DFT results

B2GP-PLYP-D3(BJ)//ωB97X-D3(BJ) gives the gas-phase dissociative electron attachment e⁻ + SiH(NHtBu)2 → SiH(NHtBu)⁻ + NHtBu (remark: not checked against measurements) a thermochemical threshold at 0 K of 2.57 eV. ωB97M-V//ωB97X-D3(BJ) gives the gas-phase ion-pair formation e⁻ + HfMeCl3 → HfMeCl2⁺ + Cl⁻ + e⁻ (remark: not checked against measurements) a thermochemical threshold at 0 K of 9.09 eV. B2GP-PLYP-D3(BJ)//ωB97X-D3(BJ) gives the gas-phase dissociative electron attachment e⁻ + CHBr3 → CHBr2 + Br⁻ (remark: not checked against measurements) a thermochemical threshold at 0 K of -0.73 eV. r²SCAN-D4//ωB97X-D3(BJ) gives e + ReF5 → F + ReF4+ + 2e (dissociative ionization, gas phase) (remark: not checked against measurements) a thermochemical threshold at 0 K of 13.81 eV. ωB97M-V//ωB97X-D3(BJ) predicts that the gas-phase dissociative ionization e⁻ + Hf(NMe2)2(OiPr) → Hf(NMe2)(OiPr)⁺ + NMe2 + 2 e⁻ (remark: not checked against measurements) has a thermochemical threshold at 0 K of 9.56 eV. B2GP-PLYP-D3(BJ)//ωB97X-D3(BJ) gives the gas-phase dissociative electron attachment e⁻ + TiCl(NMe2)2 → TiCl(NMe2) + NMe2⁻ (remark: not checked against measurements) a thermochemical threshold at 0 K of 3.16 eV. PBE0-D3(BJ)//ωB97X-D3(BJ) predicts that the electron-attachment-induced cleavage of vapor-phase MoBr(CO) into neutral Mo(CO) and the atomic bromine anion (remark: not checked against measurements) has a thermochemical threshold at 0 K of 0.91 eV. PBE0-D3(BJ)//ωB97X-D3(BJ) predicts that the gas-phase dissociative electron attachment e⁻ + Ir(thd)(CO)2 → Ir(thd)(CO)⁻ + CO (thd: 2,2,6,6-tetramethyl-3,5-heptanedionato) (remark: not checked against measurements) has a thermochemical threshold at 0 K of 1.50 eV. ωB97M-V//ωB97X-D3(BJ) predicts that the dissociative (e,2e) reaction of gas-phase HfH2Cl leading to neutral HfHCl and the H⁺ ion (remark: not checked against measurements; spin-contaminated) has a thermochemical threshold at 0 K of 16.55 eV. ωB97M-V//ωB97X-D3(BJ) predicts that the gas-phase dissociative electron attachment e⁻ + Co(NO) → Co⁻ + NO (remark: not checked against measurements; the double hybrid and the other functionals disagree; a ground state's spin is unsure; spin-contaminated; lacks the spin-orbit correction) has a thermochemical threshold at 0 K of 0.26 eV. B2GP-PLYP-D3(BJ)//ωB97X-D3(BJ) gives the gas-phase ion-pair formation e⁻ + ZnMe(iPr) → ZnMe⁻ + iPr⁺ + e⁻ (remark: not checked against measurements) a thermochemical threshold at 0 K of 9.18 eV. r²SCAN-D4//ωB97X-D3(BJ) predicts that dissociative electron attachment to gas-phase MnH(CO)3 yielding Mn(CO)3⁻ + H (remark: not checked against measurements; a ground state's spin is unsure) has a thermochemical threshold at 0 K of 0.79 eV. r²SCAN-D4//ωB97X-D3(BJ) predicts that dissociative electron attachment to gas-phase BiF5 yielding BiF4⁻ + F (remark: not checked against measurements) has a thermochemical threshold at 0 K of -2.52 eV. r²SCAN-D4//ωB97X-D3(BJ) predicts that the gas-phase dissociative ionization e⁻ + TeEtF → TeEt + F⁺ + 2 e⁻ (remark: not checked against measurements) has a thermochemical threshold at 0 K of 21.08 eV. PBE0-D3(BJ)//ωB97X-D3(BJ) gives the gas-phase dissociative electron attachment e⁻ + Ta(NtBu)Br → Ta(NtBu) + Br⁻ (remark: not checked against measurements; a ground state's spin is unsure) a thermochemical threshold at 0 K of 0.73 eV. ωB97M-V//ωB97X-D3(BJ) predicts that the gas-phase dissociative electron attachment e⁻ + CH3C≡CH → CH2C≡CH⁻ + H (parent molecule: propyne) (remark: not checked against measurements) has a thermochemical threshold at 0 K of 2.93 eV. r²SCAN-D4//ωB97X-D3(BJ) gives the gas-phase dissociative electron attachment e⁻ + AlMe(hfac) → Al(hfac) + CH3⁻ (hfac: hexafluoroacetylacetonato) (remark: not checked against measurements) a thermochemical threshold at 0 K of 3.24 eV. B2GP-PLYP-D3(BJ)//ωB97X-D3(BJ) gives the gas-phase dissociative electron attachment e⁻ + InMe2(SiH3) → InMe(SiH3)⁻ + CH3 (remark: not checked against measurements) a thermochemical threshold at 0 K of 1.00 eV. PBE0-D3(BJ)//ωB97X-D3(BJ) gives the gas-phase dissociative electron attachment e⁻ + In(NEtMe)2 → In(NEtMe) + NEtMe⁻ (remark: not checked against measurements) a thermochemical threshold at 0 K of 0.11 eV. r²SCAN-D4//ωB97X-D3(BJ) predicts that the gas-phase dissociative electron attachment e⁻ + C6F14 → CF3CF2CFCF2CF2CF3⁻ + F (parent molecule: perfluorohexane) (remark: not checked against measurements) has a thermochemical threshold at 0 K of 1.99 eV. PBE0-D3(BJ)//ωB97X-D3(BJ) gives the gas-phase dissociative ionization e⁻ + HfBr(NMe2)2 → HfBr(NMe2)⁺ + NMe2 + 2 e⁻ (remark: not checked against measurements) a thermochemical threshold at 0 K of 10.30 eV. B2GP-PLYP-D3(BJ)//ωB97X-D3(BJ) gives the gas-phase dissociative ionization e⁻ + InCpCl2 → InCpCl⁺ (rearranged) + Cl + 2 e⁻ (remark: not checked against measurements) a thermochemical threshold at 0 K of 10.31 eV. r²SCAN-D4//ωB97X-D3(BJ) predicts that the dissociative (e,2e) reaction of gas-phase SiH2FI leading to neutral SiH2I and the F⁺ ion (remark: not checked against measurements) has a thermochemical threshold at 0 K of 23.76 eV. B2GP-PLYP-D3(BJ)//ωB97X-D3(BJ) gives the gas-phase dissociative ionization e⁻ + NbEtCl4 → NbCl4⁺ + C2H5 + 2 e⁻ (remark: not checked against measurements) a thermochemical threshold at 0 K of 9.29 eV. PBE0-D3(BJ)//ωB97X-D3(BJ) gives the gas-phase dissociative electron attachment e⁻ + AlH(NHMe) → AlH⁻ + NHMe (remark: not checked against measurements) a thermochemical threshold at 0 K of 2.46 eV. B2GP-PLYP-D3(BJ)//ωB97X-D3(BJ) predicts that the gas-phase dissociative electron attachment e⁻ + TiH2F2 → TiH2F⁻ + F (remark: not checked against measurements) has a thermochemical threshold at 0 K of 5.03 eV. B2GP-PLYP-D3(BJ)//ωB97X-D3(BJ) predicts that the electron-induced dipolar dissociation of gaseous (CF3)2C=CH2 into F⁻ and CF3C(CF2)CH2⁺ (parent molecule: hexafluoroisobutene) (remark: not checked against measurements) has a thermochemical threshold at 0 K of 9.53 eV. ωB97M-V//ωB97X-D3(BJ) predicts that the dissociative (e,2e) reaction of gas-phase TaH yielding Ta⁺ and atomic H (remark: not checked against measurements; includes a large, rough spin-orbit shift; a ground state's spin is unsure; an atom's spin-orbit lowering may be too small) has a thermochemical threshold at 0 K of 10.05 eV. ωB97M-V//ωB97X-D3(BJ) gives the gas-phase dissociative electron attachment e⁻ + SnMeI2 → SnI2 + CH3⁻ (remark: not checked against measurements) a thermochemical threshold at 0 K of 1.09 eV. r²SCAN-D4//ωB97X-D3(BJ) predicts that e + FeH(CO)4 → H + Fe(CO)4+ + 2e (dissociative ionization, gas phase) (remark: not checked against measurements; a ground state's spin is unsure) has a thermochemical threshold at 0 K of 10.33 eV. CCSD(T)//ωB97X-D3(BJ) predicts that the gas-phase dissociative ionization e⁻ + NbMe3 → NbMe2 + CH3⁺ + 2 e⁻ (remark: not checked against measurements) has a thermochemical threshold at 0 K of 12.61 eV. r²SCAN-D4//ωB97X-D3(BJ) gives the Sr⁺ + O2CH + 2e⁻ product channel in the electron ionization of gas-phase Sr(O2CH) (remark: not checked against measurements) a thermochemical threshold at 0 K of 10.22 eV.